First-principles data

Si(110), with one H on each top Si atom, etch step (*Si)(*SiH)2SiH + HBr(g) → (*SiH)2SiHBr + *SiH (HBr breaking the Si-Si back bond), 1.25 nm² cell
functional: r2SCAN+rVV10
remark: not checked against measurements
adsorption energy before reaction (negative if bound): -0.14 eV
reaction energy (from the separated reactants to the product): -0.44 eV

a-SiO2 surface with OH coverage of 4.1 nm⁻², etch step (*O)3SiF + CH3F(g) → (*O)2SiF2 + *OCH3 (CH3F breaking the Si-O back bond), Si center, neighbors before reaction F (1.58 Å), O (1.60 Å), O (1.61 Å) and O (1.63 Å), scission of the 1.63 Å bond, 1.45 nm² cell
functional: rev-vdW-DF2//r2SCAN+rVV10
remark: not checked against measurements; one patch of a glass that a learned potential made; one site of one small amorphous model; the reference surface relaxed to a lower form; the surface is metastable, as it has a lower form
adsorption energy before reaction (negative if bound): -0.36 eV
reaction energy (from the separated reactants to the product): -1.41 eV